First-principles data

compound; space group; experiment; method; formation energy [eV atom⁻¹]
CeB2C2; P4/mbm; -; r2SCAN; -0.52
NbV2S4; P21/m; -; r2SCAN; -1.28
Ni5CuB6; Amm2; -; r2SCAN; -0.14
Co4NiPt; C2; -; r2SCAN; -0.04
Ca4O2(CO4); P-3; -; r2SCAN; -2.54
Ca4Ni3V(P2O7)4; P1; -; r2SCAN+U; -2.65
ordered Ni2Sn0.125Si0.875O4; P-43m; -; r2SCAN+U; -1.98
Sr2BeSb2; Ibam; -; r2SCAN+rVV10; -0.92
Bi2S3; P21/c; Bi2S3 (D5_8 type, Pnma): formation enthalpy -149 kJ/mol, or -0.309 eV/atom (298 K); r2SCAN+rVV10; -0.35
Sm3Co2Ge3; Cmcm; -; r2SCAN; -0.69
SbSiTe3; R-3; -; r2SCAN+rVV10; -0.14
Ac5Sb4F3; P-1; -; r2SCAN+rVV10; -2.48
Ba4CrGeS8; Pmc21; -; r2SCAN; -1.73
Hf2ZnSb3; P-4m2; -; r2SCAN; -0.45
NaNdO2; I41/amd; -; r2SCAN; -2.87
Zr5ZnSn3; Cmcm; -; r2SCAN; -0.49
bismuth oxytelluride; I4/mmm; -; r2SCAN+D4; -1.00
NaLiO; Pnma; -; r2SCAN; -1.63
Ag2BiCuAl4O12; Pmmm; -; r2SCAN; -1.91
Mg2ZrO4; P4122; -; r2SCAN; -3.24
ZnAlBO4; Pnma; -; r2SCANh; -2.62
W2FeNiB2; Pmn21; -; r2SCAN; -0.32
BaNd2Ir2H12Te; P21/m; -; r2SCAN; -0.72
SiOS3; P31; -; r2SCAN+rVV10; -1.02
Ba2PtO2; I4/mmm; -; r2SCAN; -2.18
Fe2ReIn; Cmcm; -; r2SCAN; 0.04
CsBaAu2Al; Cmcm; -; r2SCAN; -0.48
HgCd3O2F4; Ibca; -; r2SCAN+rVV10; -1.83
CaCdBe(SO4)F4; I-4m2; -; r2SCAN; -2.70
NaSr4Ni4PtCu2; P-3m1; -; r2SCAN+rVV10; -0.10
Sr-åkermanite (Sr2MgSi2O7); P-421m; formation enthalpy -921.74 kcal/mol (298 K); r2SCAN; -3.25
GdAg8Hg15ZnB7Se32; P-4; -; r2SCAN+rVV10; -0.24